First-principles data

With hybrid DFT (HSE06), we obtain for Ga on As's site next to a vacancy of As in zinc-blende GaAs (F-43m) (charge 0, spin 1/2, about C1 symmetry, nucleus: As with 4 Ga at 2.45 to 2.47 Å, 4.21 Å from the atom with the most spin) a spin density integrated over the atom's Voronoi cell of 0.025 electrons, a site-projected net spin of s character (PAW sphere) of 0.001 electrons, a p-orbital spin population in the atom's PAW sphere of 0.012 electrons and an integrated d spin density inside the atomic PAW sphere of 0.001 electrons.